Relaxed structures from a DFT study of Si on As's site at the Al core of the 90° Shockley partial in AlAs (F-43m)

They can include metastable forms and reference structures, such as a clean host or a free molecule. Learned potentials proposed many of the starting structures, and made any amorphous part.

The defect in the dipole's cell (Al288As287Si, charge +1), relaxed in r2SCAN:
576
Lattice="19.6482 -19.728 0.0167 22.0094 19.728 -0.0284 0 0 16.0645" pbc="T T T"
As 10.991 -10.27 0.021
As 17.978 -10.268 0.008
Al 20.301 -9.448 0.006
As 20.339 -6.986 0.011
As 27.228 -6.998 0.006
Al 22.658 -6.159 0.007
Al 29.537 -6.212 0.027
Al 8.606 -6.145 0.016
Al 15.714 -6.147 0.002
As 8.536 -3.694 0.016
As 15.845 -3.688 -0.002
As 22.79 -3.696 0.006
As 29.602 -3.745 0.021
Al 3.827 -2.87 0.003
Al 18.205 -2.868 0.006
Al 25.112 -2.863 -0.004
As 3.498 -0.412 0.014
As 35.477 2.833 0.005
As 21.193 2.875 0
As 14.419 3.032 0.007
Al 23.523 3.713 -0.004
Al 16.702 3.771 0.015
As 30.653 6.114 0.037
As 16.764 6.212 0.017
As 23.635 6.171 0.001
Al 12.173 7.007 0.002
Al 19.06 7.01 0.007
Al 25.964 6.984 0.005
Al 32.99 6.97 0.002
As 12.16 9.441 -0.001
As 25.998 9.447 -0.001
As 19.073 9.461 0.009
Al 14.464 10.228 0.036
Al 21.373 10.287 -0.003
Al 28.324 10.268 0.009
As 21.329 12.748 -0.01
As 28.296 12.732 -0.009
Al 16.723 13.488 -0.001
Al 23.637 13.57 -0.015
Al 8.036 0.46 0.051
Al 30.635 3.633 0.099
As 14.432 12.673 0.078
Al 31.919 -3.017 0.232
Al 13.964 0.641 0.318
As 32.474 -0.609 0.743
Al 11.643 0.619 1.461
As 34.777 -0.615 1.745
As 12.28 -3.614 1.887
As 28.845 -0.472 1.945
Al 24.363 0.428 1.938
Al 39.333 0.435 1.949
As 22.011 19.309 1.948
As 16.984 -16.841 2.003
Al 19.298 -16.013 2.004
As 19.178 -13.556 2.009
As 26.069 -13.513 1.992
Al 14.48 -12.76 2.017
Al 21.488 -12.734 2.007
As 14.477 -10.279 2.014
As 21.453 -10.275 2.01
As 28.338 -10.261 2.005
Al 30.654 -9.512 2.019
Al 9.83 -9.407 2.033
Al 16.813 -9.445 2.017
Al 23.759 -9.447 2.01
As 30.643 -7.08 2.021
As 16.853 -6.975 2.024
As 23.788 -6.99 2.012
As 9.846 -6.917 2.021
Al 19.191 -6.157 2.019
Al 26.096 -6.181 2.01
Al 12.202 -6.084 1.97
As 5.039 -3.672 2.019
As 19.326 -3.693 2.025
As 26.193 -3.719 2.005
Al 35.149 -3.046 2.016
Al 21.666 -2.859 2.01
Al 28.499 -2.931 2.02
Al 7.367 -2.793 2.037
Al 14.706 -2.833 2.002
As 22.01 -0.408 1.989
Al 4.653 0.427 2.033
Al 17.55 0.408 2.044
As 4.232 2.872 1.988
As 17.776 2.87 2.018
As 24.693 2.877 1.995
As 10.992 2.963 1.966
Al 34.199 3.587 2.017
Al 20.076 3.707 2.016
Al 27.06 3.68 2.003
Al 6.488 3.772 1.969
Al 13.252 3.817 1.994
As 27.142 6.149 2.008
As 34.151 6.082 2
As 20.183 6.166 2.015
As 13.31 6.25 2.02
Al 8.714 7.032 1.972
Al 15.617 7.003 2.025
Al 22.491 7.001 2.011
Al 29.487 6.959 2.049
As 15.62 9.444 2.038
As 29.516 9.444 2.018
As 22.525 9.463 2.008
Al 17.916 10.26 2.018
Al 24.841 10.288 2.006
As 17.872 12.714 2.016
As 24.813 12.754 1.997
Al 20.162 13.551 2
Al 27.134 13.589 2
As 20.042 16.011 1.981
Al 22.33 16.851 1.974
Al 32.934 -6.302 2.127
As 15.283 -0.437 2.085
As 7.019 -0.339 2.132
As 31.766 2.783 2.154
As 32.89 -3.866 2.269
Al 31.076 0.414 2.478
As 11.836 -0.401 3.737
Al 11.212 -2.769 3.935
As 38.12 -0.422 3.899
Al 27.694 0.417 3.901
Al 35.74 0.42 3.878
As 20.443 -16.85 4.013
Al 22.741 -16.018 4.013
As 15.681 -13.563 4.019
As 22.631 -13.564 4.016
Al 18.007 -12.737 4.016
Al 24.925 -12.731 4.013
As 10.994 -10.281 4.033
As 17.981 -10.275 4.021
As 24.884 -10.283 4.018
Al 20.303 -9.452 4.019
Al 27.185 -9.482 4.014
Al 13.32 -9.411 4.02
As 20.341 -6.991 4.022
As 27.183 -7.045 4.02
As 13.343 -6.925 4.009
Al 29.498 -6.333 4.028
Al 22.657 -6.162 4.02
Al 15.699 -6.127 4.036
Al 8.687 -6.013 4.025
As 29.489 -3.915 4.011
As 36.284 -3.77 4.046
As 22.782 -3.701 4.018
As 8.719 -3.493 4.023
Al 3.791 -2.876 4.01
Al 18.186 -2.852 4.035
Al 25.1 -2.877 4.011
As 3.434 -0.424 3.979
As 25.391 -0.421 3.983
Al 1.118 0.424 3.976
Al 20.919 0.423 4.037
As 28.212 2.839 4.034
As 14.339 2.865 3.977
As 21.214 2.876 4.019
As 35.456 2.861 4.004
As 7.575 3.017 3.988
Al 16.634 3.692 4.017
Al 23.541 3.711 4.008
Al 37.799 3.704 3.979
Al 9.869 3.815 3.966
As 16.729 6.151 4.028
As 23.652 6.175 4.013
As 9.86 6.254 3.972
Al 12.162 7.03 4.018
Al 19.032 6.975 4.021
Al 25.98 7 4.014
Al 32.992 6.957 4.016
As 19.057 9.432 4.021
As 12.153 9.464 4.024
As 26.025 9.473 4.01
Al 21.358 10.269 4.015
Al 28.356 10.316 4.017
As 21.316 12.729 4.007
As 28.363 12.804 4.002
Al 16.723 13.501 4.032
Al 23.621 13.555 4
As 23.497 16.014 3.985
Al 18.881 16.852 3.979
As 15.807 -3.66 4.053
As 18.579 -0.409 4.095
Al 14.118 0.393 4.062
Al 30.621 3.626 4.15
As 30.649 6.107 4.08
Al 14.468 10.215 4.052
As 14.449 12.65 4.094
Al 8.057 0.612 4.22
Al 31.699 -3.04 4.271
As 31.183 -0.622 4.804
Al 10.367 0.609 5.376
As 28.871 -0.617 5.782
As 34.808 -0.479 5.919
Al 39.291 0.422 5.921
As 10.986 2.941 5.937
As 21.989 19.311 5.944
As 16.959 -16.852 6.018
Al 19.278 -16.021 6.019
As 19.166 -13.563 6.028
As 26.064 -13.517 6.033
Al 14.516 -12.722 6.031
Al 21.479 -12.74 6.025
As 14.494 -10.252 6.026
As 21.444 -10.282 6.03
As 28.337 -10.259 6.023
Al 23.75 -9.457 6.027
Al 30.648 -9.493 6.048
Al 9.831 -9.41 6.037
Al 16.828 -9.439 6.03
As 16.869 -6.976 6.032
As 23.773 -7.003 6.031
As 9.843 -6.916 6.03
Al 19.203 -6.158 6.033
Al 26.081 -6.212 6.032
Al 12.191 -6.067 6.029
As 26.154 -3.76 6.028
As 5.006 -3.707 6.009
As 19.336 -3.699 6.034
As 12.249 -3.578 6.036
Al 28.463 -3.037 6.009
Al 21.674 -2.864 6.031
Al 35.125 -2.943 6.035
Al 7.319 -2.817 6.002
As 6.736 -0.416 6.031
As 22.024 -0.416 6.045
Al 4.466 0.418 6.018
Al 24.345 0.44 6.014
As 4.217 2.878 6.01
As 17.753 2.866 6.029
As 24.678 2.887 6.025
Al 13.275 3.731 5.985
Al 20.067 3.696 6.023
Al 27.031 3.704 6.021
Al 34.278 3.698 6.048
Al 6.484 3.765 6.006
As 13.295 6.183 6.008
As 20.176 6.157 6.027
As 27.133 6.167 6.028
As 34.2 6.16 6.023
Al 8.712 7.029 5.982
Al 15.599 6.976 6.035
Al 22.488 6.988 6.021
As 22.52 9.45 6.021
As 29.512 9.46 6.032
Al 17.91 10.238 6.029
Al 24.837 10.273 6.017
As 17.875 12.689 6.028
As 24.8 12.735 6.007
Al 20.157 13.55 6.012
Al 27.12 13.563 6.001
As 20.034 16.013 5.992
Al 22.321 16.852 5.987
As 30.64 -7.056 6.057
Al 32.943 -6.295 6.113
Al 14.663 -2.797 6.075
Al 17.386 0.42 6.092
Al 29.476 6.981 6.063
As 15.61 9.422 6.056
As 32.908 -3.855 6.198
As 15.006 -0.352 6.21
As 31.946 2.835 6.172
Al 32.595 0.457 6.486
As 10.205 -0.405 7.678
Al 10.838 -2.789 7.942
Al 27.936 0.422 7.918
Al 35.961 0.398 7.883
Al 9.885 3.8 7.925
As 20.434 -16.853 8.03
Al 22.73 -16.017 8.026
As 15.683 -13.559 8.04
As 22.633 -13.559 8.035
Al 18.008 -12.732 8.039
Al 24.923 -12.703 8.029
As 17.979 -10.269 8.042
As 24.899 -10.254 8.037
Al 27.208 -9.453 8.034
Al 13.324 -9.422 8.037
Al 20.301 -9.448 8.039
As 20.34 -6.986 8.044
As 27.228 -7 8.042
As 13.362 -6.944 8.024
Al 22.659 -6.159 8.041
Al 8.611 -6.141 8.037
Al 15.715 -6.146 8.043
As 36.276 -3.796 8.024
As 8.519 -3.681 8.023
As 15.843 -3.688 8.046
As 22.791 -3.696 8.04
Al 3.802 -2.884 8.02
Al 18.205 -2.869 8.048
Al 25.112 -2.863 8.031
As 3.397 -0.435 8.036
As 25.553 -0.417 7.961
As 38.265 -0.434 7.966
Al 1.069 0.417 8.015
Al 7.924 0.428 7.959
Al 20.881 0.423 8.036
As 35.476 2.832 8.039
As 7.638 2.89 7.984
As 21.192 2.874 8.038
As 28.243 2.861 8.007
As 14.41 3.011 8.02
Al 23.523 3.712 8.032
Al 37.801 3.709 8.013
Al 16.695 3.759 8.037
As 9.855 6.233 7.981
As 16.755 6.2 8.045
As 23.635 6.17 8.034
Al 12.166 6.996 8.01
Al 19.053 7.002 8.037
Al 25.965 6.985 8.037
Al 32.991 6.971 8.033
As 12.156 9.432 8.025
As 26 9.448 8.031
As 19.066 9.453 8.041
Al 21.367 10.279 8.028
Al 28.327 10.271 8.04
As 21.319 12.738 8.022
As 28.298 12.737 8.019
Al 16.72 13.484 8.03
Al 23.626 13.557 8.014
As 23.502 16.017 7.999
Al 18.883 16.829 8.005
As 10.991 -10.268 8.051
Al 29.537 -6.213 8.059
As 29.603 -3.746 8.053
As 18.552 -0.423 8.065
Al 30.636 3.634 8.131
As 30.654 6.116 8.069
Al 14.46 10.223 8.063
As 14.429 12.668 8.109
Al 31.92 -3.018 8.264
Al 13.975 0.614 8.288
As 32.476 -0.609 8.775
Al 11.628 0.656 9.349
As 34.778 -0.617 9.779
As 12.236 -3.544 9.924
As 10.996 2.975 9.915
As 16.98 -16.844 10.04
Al 19.292 -16.013 10.041
As 19.176 -13.557 10.044
As 26.073 -13.533 10.026
Al 14.48 -12.762 10.049
Al 21.484 -12.733 10.041
As 14.478 -10.281 10.045
As 21.452 -10.276 10.045
As 28.339 -10.28 10.038
Al 30.653 -9.52 10.045
Al 23.758 -9.447 10.045
As 23.789 -6.991 10.046
As 9.842 -6.913 10.046
Al 26.097 -6.183 10.045
Al 12.186 -6.047 10.001
As 5.008 -3.699 10.044
As 26.195 -3.721 10.039
Al 35.148 -3.048 10.049
Al 21.668 -2.861 10.045
Al 14.688 -2.826 10.037
As 28.848 -0.473 9.977
As 6.915 -0.426 10.016
As 22.012 -0.41 10.033
Al 4.539 0.42 10.015
Al 24.365 0.429 9.975
Al 39.319 0.432 9.994
As 4.235 2.874 10.017
As 24.693 2.877 10.03
Al 20.065 3.702 10.05
Al 27.06 3.681 10.037
Al 6.5 3.752 9.961
Al 13.263 3.829 9.997
As 27.142 6.149 10.041
As 34.151 6.082 10.032
As 20.175 6.161 10.046
As 13.302 6.255 10.04
Al 8.721 7.01 9.996
Al 22.485 6.994 10.043
As 22.518 9.456 10.039
Al 17.912 10.256 10.05
Al 24.835 10.278 10.037
As 17.868 12.71 10.049
As 24.801 12.742 10.027
Al 20.158 13.547 10.032
Al 27.121 13.564 10.028
As 20.037 16.006 10.015
Al 22.324 16.846 10.007
As 21.991 19.303 10.004
Al 9.831 -9.408 10.062
Al 16.814 -9.447 10.051
As 30.641 -7.087 10.052
As 16.856 -6.977 10.06
Al 19.194 -6.16 10.054
As 19.328 -3.697 10.062
Al 7.34 -2.882 10.064
Al 28.5 -2.932 10.052
Al 17.493 0.413 10.101
As 17.756 2.869 10.052
Al 34.199 3.587 10.05
Al 15.615 7 10.052
Al 29.487 6.959 10.081
As 15.615 9.441 10.068
As 29.516 9.445 10.05
Al 32.933 -6.306 10.158
As 15.19 -0.417 10.15
As 31.766 2.783 10.186
As 32.889 -3.869 10.3
Al 31.078 0.414 10.51
As 11.511 -0.298 11.749
As 38.116 -0.424 11.944
Al 27.699 0.417 11.932
Al 35.737 0.419 11.915
As 20.451 -16.852 12.046
Al 22.746 -16.017 12.046
As 22.632 -13.565 12.049
Al 24.928 -12.738 12.044
As 24.887 -10.29 12.049
Al 27.19 -9.492 12.046
Al 13.317 -9.407 12.043
As 13.339 -6.918 12.025
As 29.489 -3.918 12.043
As 22.786 -3.704 12.05
As 8.697 -3.53 12.05
Al 3.794 -2.888 12.049
Al 25.102 -2.878 12.043
Al 11.154 -2.751 11.998
As 3.45 -0.429 12.03
As 25.397 -0.422 12.014
Al 1.121 0.423 12.02
Al 7.552 0.637 12.05
As 14.304 2.886 12.01
As 35.455 2.86 12.038
As 7.628 3.022 12.02
Al 23.535 3.709 12.041
Al 37.798 3.702 12.013
Al 9.952 3.774 11.955
As 9.863 6.214 12.005
As 23.647 6.172 12.045
Al 12.162 7.025 12.046
Al 25.977 6.996 12.047
Al 32.992 6.958 12.048
As 26.02 9.468 12.043
Al 21.356 10.267 12.047
As 21.315 12.728 12.04
As 28.352 12.794 12.034
Al 23.621 13.552 12.034
As 23.498 16.013 12.018
Al 18.88 16.85 12.014
As 15.68 -13.566 12.051
Al 18.006 -12.738 12.051
As 10.992 -10.28 12.064
As 17.981 -10.277 12.053
Al 20.302 -9.454 12.053
As 27.185 -7.054 12.053
As 20.343 -6.994 12.055
Al 29.499 -6.338 12.06
Al 22.658 -6.163 12.052
Al 15.697 -6.124 12.066
Al 8.679 -6.047 12.059
As 36.283 -3.772 12.079
As 15.797 -3.655 12.082
Al 18.18 -2.855 12.066
As 18.549 -0.409 12.131
Al 13.964 0.428 12.091
Al 20.9 0.422 12.069
As 28.213 2.839 12.066
As 21.204 2.873 12.052
Al 16.62 3.692 12.05
As 30.649 6.108 12.112
As 16.72 6.151 12.06
Al 19.027 6.973 12.053
As 19.055 9.43 12.053
As 12.148 9.458 12.054
Al 14.466 10.211 12.083
Al 28.351 10.306 12.051
As 14.447 12.646 12.126
Al 16.722 13.499 12.065
Al 30.622 3.627 12.182
Al 31.7 -3.043 12.303
As 31.185 -0.624 12.836
As 28.873 -0.619 13.813
Al 10.976 0.621 13.932
As 16.964 -16.851 14.05
As 14.492 -10.253 14.05
Al 12.191 -6.077 14.049
As 5.024 -3.695 14.049
Al 28.464 -3.039 14.04
As 34.805 -0.48 13.954
Al 4.545 0.425 14.038
Al 24.347 0.44 14.04
Al 39.302 0.423 13.96
As 4.242 2.879 14.035
As 11.01 3.03 14.013
Al 13.321 3.791 14.044
As 13.304 6.225 14.049
Al 8.727 7.012 14.025
As 24.805 12.742 14.04
Al 20.162 13.555 14.046
Al 27.126 13.567 14.041
As 20.041 16.018 14.025
Al 22.33 16.856 14.025
As 22.008 19.314 13.992
Al 19.284 -16.022 14.053
As 19.168 -13.564 14.06
As 26.076 -13.523 14.059
Al 14.514 -12.722 14.06
Al 21.48 -12.742 14.06
As 21.444 -10.284 14.062
As 28.343 -10.274 14.054
Al 23.75 -9.458 14.056
Al 30.651 -9.496 14.083
Al 9.829 -9.413 14.072
Al 16.826 -9.44 14.06
As 30.641 -7.06 14.089
As 16.868 -6.978 14.058
As 23.774 -7.005 14.062
As 9.84 -6.923 14.068
Al 32.943 -6.296 14.146
Al 19.202 -6.161 14.062
Al 26.082 -6.213 14.062
As 26.155 -3.761 14.059
As 19.337 -3.703 14.061
As 12.244 -3.595 14.054
Al 7.359 -2.864 14.052
Al 21.674 -2.866 14.059
Al 35.125 -2.944 14.068
Al 14.643 -2.796 14.103
As 6.9 -0.407 14.092
As 22.028 -0.419 14.064
Al 17.328 0.426 14.112
As 17.736 2.868 14.062
As 24.677 2.886 14.055
Al 20.057 3.695 14.054
Al 27.031 3.703 14.052
Al 34.276 3.698 14.08
Al 6.505 3.764 14.08
As 20.172 6.158 14.059
As 27.132 6.165 14.061
As 34.198 6.161 14.055
Al 15.614 6.993 14.073
Al 22.485 6.989 14.052
Al 29.474 6.979 14.096
As 15.616 9.435 14.09
As 22.52 9.453 14.053
As 29.51 9.457 14.066
Al 17.916 10.246 14.063
Al 24.838 10.276 14.05
As 17.88 12.695 14.061
As 32.907 -3.857 14.231
As 14.908 -0.331 14.228
As 31.945 2.835 14.205
Al 32.592 0.457 14.519
Si 10.246 -0.478 15.898
Al 27.936 0.421 15.949
Al 35.961 0.4 15.913
As 13.366 -6.959 16.043
Al 10.877 -2.813 16.002
As 25.553 -0.417 15.989
As 38.265 -0.433 15.996
Al 1.136 0.421 16.041
Al 20.883 0.424 16.047
As 28.243 2.86 16.038
Al 37.803 3.711 16.043
As 9.865 6.24 16.034
As 23.522 16.032 16.033
Al 18.885 16.831 16.037
As 20.448 -16.853 16.057
Al 22.745 -16.021 16.066
As 15.682 -13.556 16.071
As 22.64 -13.562 16.063
Al 18.008 -12.731 16.071
Al 24.927 -12.7 16.061
As 24.901 -10.252 16.063
Al 27.21 -9.452 16.062
Al 13.326 -9.431 16.064
As 36.278 -3.793 16.056
As 18.557 -0.423 16.055
As 7.644 2.91 16.052
Al 9.894 3.806 16.054
